Computed values

Compound, Functional, Segregation energy per defect [eV], Boundary energy [J/m²], Excess volume [Å], Specific resistance [fΩ m²]
"Rh Σ11(113) GB + C (interstitial, site 1)", r²SCAN, -0.0900, 0.38, 0.526, 0.424